We ran HSE on carbon at the oxygen position (C_O) in rock-salt magnesium oxide (charge +3, spin 1/2, about Cs symmetry, nucleus: Mg with 5 O at 1.88 to 2.32 Å and 1 C at 1.97 Å, 1.97 Å from the atom with the most spin) (remark: this charge is never the stable one) and found that its quadrupole coupling eQVzz/h of ²⁵Mg is 9.81 MHz, its field-gradient asymmetry η is 0.52, its net spin on the atom (in its Voronoi cell) is 0.064 electrons, its net s spin on the atom (in its PAW sphere) is 0.012 electrons, its net p spin on the atom (in its PAW sphere) is 0.017 electrons and its net d spin on the atom (in its PAW sphere) is 0.011 electrons.